Computed values

Calculations on off-center H_W in WSi2 (tungsten disilicide) in I4/mmm with RPBE + defect scattering theory (remark: not checked against measurements; only the initial slope, as a whole at.% may add far less; spin-orbit coupling would change it) yield a direction-averaged residual resistivity per atomic percent in the dilute limit of 61.5 μΩ cm per at.%.
Calculations on zinc blende AlN with La on 16.7% of the cation sites (stress-free, one quasi-random Al40La8N48 cell) with r2SCAN (remark: not checked against measurements) yield an energy difference from the wurtzite phase, E − E_wurtzite of 143.9 meV per formula unit.
Calculations on the CsCl-type RhAl(110) / Si-terminated fluorite NiSi2(111) junction (listed from the bottom up, strained by up to 1.4%, each crystal's close-packed rows turned from the last one's by 9°) with RPBE (remark: the same calculation in r2SCAN missed its lab check; an idealized interface) yield an interfacial work of adhesion between the RhAl underlayer and the NiSi2 overlayer of 1.79 J m-2.
With r2SCAN, we obtain for the (F_{C}–N_{C}) defect complex in 4H-silicon carbide in P63mc (4H polytype, charge 0, on the C site with 4 Si at 1.89 Å and the C site with 4 Si at 1.88 to 1.90 Å, atom: N with 3 Si at 1.74 to 1.80 Å and 1 F at 2.25 Å, part of the defect) a ground-state q_Bader(N) of -2.27 e.
With r2SCAN, we obtain for a Zn atom (bonded to 4 O; 3.57 Å from the defect) at an O vacancy holding two H (charge 0; as two H on metals; the missing O was bonded to 1 Ga and 3 Zn; nearest metals Ga at 1.9 Å, Zn at 2.0 Å, Zn at 2.0 Å, Zn at 2.3 Å and Ga at 3.4 Å) in amorphous In-Ga-Zn-O (In:Ga:Zn = 1:3:6) (remark: not checked against measurements; a learned potential made the glass; with the core hole its sign may differ) an initial-state ΔBE(Zn 1s) vs. the Zn mean in the defect-free film of 0.34 eV and a Zn 1s BE shift (initial state only, same atom, defective minus pristine) of -0.05 eV.
Calculations on the reaction IiPr → C9H15N2* + H* (by C-H scission, on the surface's metal atoms; IiPr = 1,3-diisopropylimidazol-2-ylidene) on bare TiN(100) (1.16 nm² cell, gas at 10 Pa) with transition-state theory on rev-vdW-DF2//r2SCAN+rVV10 (remark: this method missed its lab check on sticking probabilities; crowded by its periodic images) yield an Arrhenius activation energy of the surface reaction starting from the adsorbed state at 250 °C of 1.53 eV and a base-10 logarithm of the unimolecular rate constant from the adsorbed state in s⁻¹ at 250 °C of -2.5.
Calculations on the Hf_{W} defect in W (tungsten) in Im-3m with PBEsol (remark: this method missed its lab check) yield a principal value of the isotropic elastic dipole tensor, P (positive = expansive) of 6.7 eV.
With RPBE//r2SCAN+rVV10, we obtain for the reaction Cl(surface) + HF(g) → F(surface) + HCl(g) on Si(111):Cl (one Cl per top Si atom) after 2.6 nm⁻² of the Cl is displaced by F (lateral cell area of 1.15 nm²) (remark: r2SCAN+rVV10 missed its lab check on metals) a mean energy change of the reaction on going from zero to this coverage of -0.33 eV and an average reaction energy from 0.9 per nm² to this coverage of -0.33 eV.